First-principles data

HfAg (P4/nmm) | hybrid DFT (HSE06) | formation energy: -0.1 eV/atom
monoclinic Li2ZrO3, on the r2SCAN structure | RPA (remark: from hcp Zr) | formation energy: -3.0 eV/atom [measured: formation enthalpy = -1762.3 kJ/mol, or -3.0442 eV/atom (298 K)]